Simulation summary

| compound | system | functional | remark | energy of the transition state relative to the neutral site alone and HF in the gas [eV] |
|---|---|---|---|---|
| oxygen vacancy near the SiO$_2$/Si(001) interface | 0.0 Å into the Si from interface 1, total charge 0, reaction: Si-Si + HF → Si-F + H-Si | hybrid DFT (HSE06) | one path at one site in one model; an end point may not be fully relaxed; more than one step, with one saddle converged; not checked against measurements | 1.66 |
| near-interface regular In–O bond, a-Al$_2$O$_3$ on a-InGaZnO$_4$ | 2.0 Å into the amorphous InGaZnO4 from interface 1, total charge 0, reaction: among the atoms of In-O + HF, a step that breaks In-O, In-O, In-O, In-O, Zn-O, O-Al and O-H and forms In-O, In-O, In-F, In-O, O-Al, O-Al and O-H | DFT (r2SCAN) | one path at one site in one model; a more direct path may be much lower; not checked against measurements | -0.18 |